Calculated properties

Crystal & System & Functional & Remark & Segregation energy from a substitutional site in bulk WSi2 (negative if bound) [eV] \\
\hline
Ti substituting for W at the (103)[010] symmetric tilt grain boundary in C11b WSi2 & substituting for W on the boundary plane, one solute atom per 1.00 nm² & r2SCAN meta-GGA & not checked against measurements & -0.09 \\
antimony on Si sites in the tetragonal WSi$_2$(110) / Ta-terminated WC-type TaN(0001) coincidence interface & substituting for Si 1.0 Å from the interface plane, one solute atom per 0.71 nm², matched at 4:9 surface cells, rotated by 0.2°, TaN strained by 3.1% and 2.3% & r2SCAN meta-GGA & not checked against measurements; an idealized interface, with no sites tried inside the TaN & -0.52 \\